Computed values

Within r²SCAN+rVV10, triclinic C7H3Cl2NO4 in P-1 is found to have a ratio of bulk to shear moduli (K/G) of 2.16, a longitudinal acoustic velocity of 3.57 km s⁻¹, a shear-wave speed cs of 1.91 km s⁻¹, a Debye-averaged speed of sound of 2.13 km s⁻¹, a ΘD of 275 K and a κL,min of 0.77 W/m·K.
Within r²SCAN+rVV10, hexagonal Y6PtSb2 in P-62m is found to have a net spin magnetic moment including spin–orbit interaction of 4.42 μB per formula unit.
Within DFT-r2SCAN, cubic Ga17Al12 in I-43m is found to have an optical dielectric constant (real part, 633 nm) of -60 and a dielectric loss factor ε″ at 633 nm wavelength of 21.
Within DFT-r2SCAN, rhombohedral LiSr3PtO6 in R-3c is found to have a mean Bader charge on lithium atoms of 0.91 e, a mean Bader charge on strontium atoms of 1.59 e, a mean Bader charge on platinum atoms of 1.68 e and a mean Bader charge on oxygen atoms of -1.23 e.